{"compound": "a free-standing (001) film of 6 cation layers cut from monoclinic (P21/c) Hf0.5Zr0.5O2", "system": "Hf and Zr in alternate planes, 2×1 cell, bare, doped with 2 Dy for Hf and 1 O vacancy per 53 Å² cell, dopants in the second cation layer at the face with the lower vacuum level before doping", "method": "PBEsol on r2SCAN+rVV10 geometries", "remark": "not checked against measurements", "Dy solution energy with bixbyite Dy2O3 as the Dy source and monoclinic HfO2 as the sink [eV per Dy]": 0.396, "Δ(ΔE_vac) on doping (higher minus lower vacuum-level face of the undoped film) [eV]": -0.57}